Simulation summary

Within ωB97M-V/SMD//B3LYP-D4, aqueous-phase Ge–H bond breaking by the HF2⁻ ion in GeH(GeH3)2-H (a molecular model of germanium) (1 further explicit water, etchant at 1 mol/L, direct path with no adduct) (remark: this method missed its lab check; with so few waters the separated reactants lie too high, so the etchant seems too reactive; ωB97M-V's barriers for Ge and SiGe are far above those from measured etch rates) is found to have a maximum Gibbs energy rise from the reactants or any minimum to a later transition state at 25 °C of 134.6 kJ mol⁻¹, a log10 of the pseudo-first-order Eyring rate constant per bond in s⁻¹ at 25 °C and 1 mol/L etchant of -10.8 and a dilute-limit log k at 25 °C (k = second-order Eyring rate constant per bond in M⁻¹ s⁻¹) of -10.8.
Ge–O bond cleavage in Ge(OH)3-OGe(OH)3 (GeO2 cluster model) by two HF molecules in aqueous solution (3 additional explicit water molecules, 1 M preassociated etchant, associative pathway) was studied in ωB97M-V/C-PCM//B3LYP-D4 (remark: this method missed its lab check), where its maximum Gibbs energy rise from the reactants or any minimum to a later transition state at 25 °C equals 49.8 kJ mol⁻¹ and its decadic logarithm of the Eyring–Polanyi rate per bond in s⁻¹ at 25 °C with the pre-formed etchant complex at 1 mol dm⁻³ equals 4.1.
the nucleophilic cleavage of the Si–Si bond by HO2⁻(aq) (O–O intact) in the silicon model cluster Si(SiH3)(OH)2-SiH3 (3 extra explicit H2O, [etchant] = 1 M, associative alternative to the lowest pathway found) was studied in PBE0-D3(BJ)/SMD//B3LYP-D4 (remark: this method missed its lab check), where its maximum Gibbs energy rise from the reactants or any minimum to a later transition state at 25 °C equals 40.2 kJ mol⁻¹.
Within ωB97M-V/C-PCM//B3LYP-D4, the aqueous hydrolysis of the germanium model compound Ge(GeH3)2F-GeH3 at the Ge-Ge bond (model with 3 extra explicit waters, reacting directly in pure water without forming an adduct) (remark: this method missed its lab check; a lower path may exist; ωB97M-V's barriers for Ge and SiGe are far above those from measured etch rates) is found to have a maximum Gibbs energy rise from the reactants or any minimum to a later transition state at 25 °C of 162.6 kJ mol⁻¹ and a lg(k/s⁻¹) per bond from Eyring theory in pure H2O at 25 °C of -15.7.
Si–N bond cleavage by H2O, aided by H2PO4⁻(aq), in the Si(NH2)3-NH2 cluster model of silicon nitride (explicit solvation by 3 further H2O, 1 mol dm⁻³ etchant, by an associative mechanism) was studied in r2SCAN-D4/SMD//B3LYP-D4 (remark: this method missed its lab check; ωB97M-V's Si-N barriers are far below those from measured etch rates), where its Gibbs free energy barrier at 25 °C (largest rise from the reactants or any preceding minimum, including off-path minima) equals 75.6 kJ mol⁻¹ and its log10 of the pseudo-first-order Eyring rate constant per bond in s⁻¹ at 25 °C and 1 mol/L etchant equals -0.5.
Within r2SCAN-D4/SMD//B3LYP-D4, neutral Si–Ge bond hydrolysis in SiH(GeH3)(OH)–GeH3 (SiGe cluster model) in water (model with 3 extra explicit waters, reacting directly in pure water without forming an adduct) (remark: this method missed its lab check; ωB97M-V's barriers for Ge and SiGe are far above those from measured etch rates) is found to have a maximum Gibbs energy rise from the reactants or any minimum to a later transition state at 25 °C of 77.9 kJ mol⁻¹ and a lg(k/s⁻¹) per bond from Eyring theory in pure H2O at 25 °C of -0.8.
Within ωB97M-V/C-PCM//B3LYP-D4, the hydrolysis of the Si–C bond in Si(OH)3-CH2SiH3 (a cluster model of SiC or SiCO) by water in aqueous solution (2 further explicit waters, in pure water, a second alternative to the lowest path found, dissociative path) (remark: this method missed its lab check) is found to have a maximum Gibbs energy rise from the reactants or any minimum to a later transition state at 25 °C of 218.9 kJ mol⁻¹.
Within ωB97M-V/C-PCM//B3LYP-D4, fluorinated SiO2 Si-F scission by H2O with HF as the assisting species (Si(OSiH3)2(OH)-F cluster, aq.) (3 extra explicit H2O, [etchant] = 1 M, associative alternative to the lowest pathway found) (remark: this method missed its lab check) is found to have a maximum Gibbs energy rise from the reactants or any minimum to a later transition state at 25 °C of 92.2 kJ mol⁻¹.